| Compound | Theory | Result |
|---|---|---|
| surface-bound PF on (10-11)-oriented hexagonal MoSi2 with silicon termination | rev-vdW-DF2 | shortest P–Si bond length between adsorbate and surface 2.31 angstrom; shortest P–Mo bond length between adsorbate and surface 2.44 angstrom; internal F-P bond length of the adsorbate 1.62 angstrom |
| PF2(ads) on PtSi(011) (b < a < c setting) with outermost Si layer | rev-vdW-DF2 | shortest P–Si bond length between adsorbate and surface 2.34 angstrom; internal F-P bond length of the adsorbate 1.60 angstrom |
| P* on Si-terminated Mo3Si(110) (* = surface-bound atom) | rev-vdW-DF2 | shortest P–Si bond length between adsorbate and surface 2.45 angstrom; shortest P–Mo bond length between adsorbate and surface 2.49 angstrom |